r²SCAN + T-matrix and Boltzmann transport gives the point defect Cr_Zn in ZnO (q = +1, S = 3/2, without phonon–carrier scattering, n_def = 1×10²⁰ cm⁻³) (remark: this method missed its lab check on dopants that give free carriers; the defect's scattering is probably a little low; leaves out scattering by the defect's spin or reorientation) a κ_lat perpendicular to c at 300 K of 32.6 W/(m K) and a κL ∥ c at 300 K of 37.2 W/(m K).

r²SCAN + T-matrix and Boltzmann transport predicts that S on Sb's site in zinc-blende GaSb [F-43m] (charge +1, no free-carrier scattering) (remark: this method missed its lab check on dopants that give free carriers; the defect's scattering is probably a little low) has a phonon thermal conductivity at 300 K and a defect density of 1 × 10¹⁷ cm⁻³ of 36.2 W/(m K), a phononic thermal conductivity at 300 K with 1 × 10¹⁸ defects per cubic centimeter of 36.1 W/(m K), a κL at 300 K with 1 × 10¹⁹ defects/cm³ of 34.6 W/(m K), a lattice thermal conductivity at 300 K for a defect concentration of 1 × 10²⁰ cm⁻³ of 25.9 W/(m K) and a kL (300 K, defect conc. 1e21 cm⁻³) of 11.0 W/(m K).